Simulation summary

NbSiAs [P4/nmm], (100) surface, 6.9 Å film
functional: PBEsol
average nearest-neighbor distance ⟨dNN⟩: 2.558 Å
z_max − z_min of the slab's atomic positions: 5.210 Å
shortest interatomic distance: 2.436 Å

hexagonal TeZn [P6422], (10-10) slab, film thickness 9.9 Å
functional: PBEsol
average nearest-neighbor distance ⟨dNN⟩: 2.604 Å
z_max − z_min of the slab's atomic positions: 7.761 Å
shortest interatomic distance: 2.557 Å

wurtzite CdSe [P63mc], (10-10) slab, film thickness 11.2 Å
functional: PBEsol
average nearest-neighbor distance ⟨dNN⟩: 2.585 Å
z_max − z_min of the slab's atomic positions: 9.194 Å
shortest interatomic distance: 2.519 Å

trigonal CuInNi [P3m1], (11-20) slab, film thickness 10.6 Å
functional: PBE
average nearest-neighbor distance ⟨dNN⟩: 2.576 Å
z_max − z_min of the slab's atomic positions: 8.687 Å
shortest interatomic distance: 2.517 Å

monoclinic CdHg2Se6Zn3 [Cm], (010) slab, film thickness 6.3 Å
functional: PBE
average nearest-neighbor distance ⟨dNN⟩: 2.485 Å
z_max − z_min of the slab's atomic positions: 4.690 Å
shortest interatomic distance: 2.415 Å

Bi-I, (0001) slab, film thickness 3.9 Å
functional: PBEsol
average nearest-neighbor distance ⟨dNN⟩: 3.074 Å
z_max − z_min of the slab's atomic positions: 1.618 Å
shortest interatomic distance: 3.074 Å

Heusler Co2MnSb [Fm-3m], (110) slab, film thickness 8.4 Å
functional: PBEsol
average nearest-neighbor distance ⟨dNN⟩: 2.476 Å
z_max − z_min of the slab's atomic positions: 6.713 Å
shortest interatomic distance: 2.389 Å

monoclinic S2Se2TaZr [Pm], two-dimensional (2D) nanosheet, 3-layer
functional: r2SCAN+D3(BJ)
average nearest-neighbor distance ⟨dNN⟩: 2.529 Å
thickness d from the bottommost to the topmost atom: 15.24 Å
average interlayer distance d: 6.056 Å